With VASP (PBE, k-mesh), we obtain for the neutral OV center in 3C-SiC with three side C atoms under (0, 0, −1)% strain a no-phonon line energy of 0.8405 eV and a Huang–Rhys parameter S of 0.463.

Calculations on 3C-SiC:OV⁰ (back atom: C) at ε = (−2, −0.9, −2)% with ΔSCF r2SCAN yield a no-phonon line energy of 1.149 eV.

With our DFT code (PBE), we obtain for hBN with C on B(0,0) B(1,1) B(2,1) N(0,0) N(1,0) N(2,0) at (+2, 0)% strain a no-phonon line energy of 2.393 eV, a Huang–Rhys parameter S of 1.12, a difference dipole moment of 1.90 D and an energy of the triplet above the ground state of 2.05 eV.